Computed values

Within r²SCAN+rVV10, Im-3m Na(100) on top of Pm-3m YMg(100) is found to have a work of separation W_sep of 0.814 J/m², a shortest distance across the interface of 3.55 Å and a Φ(Na) − Φ(YMg) of -0.331 eV.
Tl(0001) on Sc2Si2O7(110) (thortveitite structure) was studied in r²SCAN+rVV10, where its equilibrium interfacial distance d_0 equals 2.70 Å.
the Fd-3m YPt2(100)/Pa-3 RuS2(100) interface was studied in r²SCAN+rVV10 with HSE06 band edges (remark: this method failed a lab check: a barrier's change between two metals on one substrate), where its Schottky barrier Φ_n equals 0.240 eV and its Schottky barrier Φ_p equals 1.51 eV.
Within DFT-r2SCAN, ReZr on amorphous Al2O3 (remark: a learned potential made the glass; this method failed a lab check: effective work function on HfO₂) is found to have a WF_eff of 3.66 eV.
P-3m1 SrMg2N2(10-11) on top of Fm-3m MnS(100) was studied in r²SCAN+rVV10, where its work of separation W_sep equals 1.01 J/m², its shortest distance across the interface equals 2.03 Å and its interfacial dipole shift equals -1.39 eV.
R-3 CaSnF6(01-12) on R-3 CaPtF6(01-12) was studied in r²SCAN+rVV10, where its work of separation W_sep equals 0.969 J/m², its shortest distance across the interface equals 2.24 Å and its interfacial dipole shift equals 0.0176 eV.
Within r²SCAN+rVV10, ordered CdTe0.25Se0.75 [Pmm2] is found to have a formation energy from the elements of -0.67 eV per atom.
I-42d AgAlTe2(101) covered by Fm-3m SnTe(110) was studied in r²SCAN+rVV10 with HSE06 band edges, where its valence band step from AgAlTe2 to SnTe equals 0.968 eV and its conduction band step from AgAlTe2 to SnTe equals -0.740 eV.
the (103) FeNi4Zn3 surface [P4/mmm] was studied in DFT-r2SCAN, where its surface energy γ equals 1.88 J/m².
Fm-3m KBr(100) on top of Fd-3m Si(100), fit 4 was studied in r²SCAN+rVV10, where its work of separation W_sep equals 0.291 J/m², its shortest distance across the interface equals 2.44 Å and its interfacial dipole shift equals -2.05 eV.
ZrSi on top of InP(100) was studied in r²SCAN with HSE06 band edges (remark: this method failed a lab check: a barrier's change between two contacts on one III–V crystal; this method failed a lab check: a barrier's change between two nitrides or other such compounds on Si or Ge), where its Schottky barrier Φ_n equals 0.349 eV and its Schottky barrier Φ_p equals 0.987 eV.
Within r²SCAN+rVV10, Fm-3m Pt(111) on top of Pmn2_1 Ag3AsS4(010) (remark: this method failed a lab check: work of separation) is found to have a work of separation W_sep of 2.10 J/m².
Within r²SCAN+rVV10 with HSE06 band edges, R-3m Sr2NBr(10-11) on Fd-3m Si(100), fit 2 is found to have a valence band step from Si to Sr2NBr of -0.443 eV and a conduction band step from Si to Sr2NBr of 1.32 eV.
amorphous Nb0.7Ga0.3O2.2 on GaN was studied in DFT-r2SCAN (remark: a learned potential made the glass), where its density of the dielectric equals 3.64 g/cc and its insulator's high-frequency relative permittivity ε_∞ equals 3.44.
Within r²SCAN+rVV10, Fm-3m Cu(100) on top of P6/mmm Li3N(10-10), fit 2 (remark: this method failed a lab check: work of separation) is found to have a work of separation W_sep of 0.967 J/m².
Within r²SCAN+rVV10 with HSE06 band edges, Cmce Ba5Sb4(100) on Fm-3m NaCl(100) is found to have a valence band step from NaCl to Ba5Sb4 of 4.28 eV and a conduction band step from NaCl to Ba5Sb4 of -1.70 eV.
Within r²SCAN+rVV10 with HSE06 band edges, the Fm-3m NbN(100)/P2_1/c NdCuS2(110) interface (remark: this method failed a lab check: a barrier's change between two metals on one substrate; 4f levels left out) is found to have a Schottky barrier Φ_n of 0.167 eV and a Schottky barrier Φ_p of 1.90 eV.
Ti5CuBi3 [P63/mcm] (partner: MgO(001)) was studied in r²SCAN+rVV10, where its adhesion energy per unit area on MgO(001) at the r²SCAN+rVV10 level equals 0.35 J/m², its adhesion-to-cohesion ratio for contact with MgO(001) at the r²SCAN-rVV10 level equals 0.15 and its interfacial energy with MgO(001) (r2SCAN+rVV10) equals 2.11 J/m².
F-43m GaAs(110) on top of C2/m Al2O3(100), fit 2 was studied in r²SCAN+rVV10, where its work of separation W_sep equals 0.294 J/m², its shortest distance across the interface equals 3.11 Å and its interfacial dipole shift equals -0.352 eV.
Within HSE06 + SOC, GaP/AlP on GaAs0.3125P0.6875(001) is found to have a conduction band step from GaP to AlP of -0.483 eV, a valence band step from AlP to GaP of 0.630 eV, a theoretical band gap of GaP of 2.03 eV and a theoretical band gap of AlP of 2.18 eV. In the lab, the interface of AlP with GaP (zincblende) shows a valence band offset of 0.55 eV (GaP's edge is the higher).
Within r²SCAN+rVV10, Pm-3m BaNbO3(100) on Fm-3m TiN(100) is found to have a work of separation W_sep of 3.24 J/m², a shortest distance across the interface of 2.12 Å and a Φ(BaNbO3) − Φ(TiN) of -0.0966 eV.
Within r²SCAN+rVV10 with HSE06 band edges, the Fm-3m Ag(111)/F-43m BeSe(110) interface (remark: this method failed a lab check: a barrier's change between two metals on one substrate) is found to have a Schottky barrier Φ_n of 1.42 eV and a Schottky barrier Φ_p of 1.91 eV.
Within r²SCAN+rVV10, I4/mcm Ta2B(101) on I-42d CuGaSe2(110) is found to have a shortest distance across the interface of 2.01 Å and an interfacial dipole shift of -0.928 eV.
Nb3Mo deposited on a-Al2O3 was studied in DFT-r2SCAN (remark: a learned potential made the glass), where its vacuum WF of the gate electrode with the dielectric removed equals 3.83 eV and its work of separation with slabs frozen at the interface geometry equals 2.78 J/m².